Calculated properties

PBEsol+D3 gives GaAl2PSbAs (P1, triclinic) (remark: doubtful: it includes the strain energy of another functional's geometry) an energy relative to the composition-weighted average of GaAl2PAs2 and GaAl2PSb2 in their Cm forms of 8.265 meV/atom.